DFT results

Ca substituting for Zr (12-fold site) in Zr5Te4 in I4/m (1 in 15) was studied in r2SCAN+D3(BJ)-ATM+SOC, where its DOS within ~0.4 eV of E<sub>F</sub> equals 0.665 states/eV per atom. Within r²SCAN, BiGaPt<sub>2</sub>Hf<sub>2</sub> in I-42d is found to have a hole conductivity effective mass (directional harmonic mean) of 0.342 m_0.